Simulation summary

Calculations on Va_Ag[0] in strontium lanthanum silver germanide SrLaAg2Ge2 [P-3m1] (24-atom supercell) with HSE06 yield a DOS within ~0.4 eV of E_F of 0.493 states/eV per atom. With rev-vdW-DF2, we obtain for the cesium silver lead chloride Cs2AgPbCl6 [Fm-3m] a DOS within ~0.4 eV of E_F of 0.154 states/eV per atom.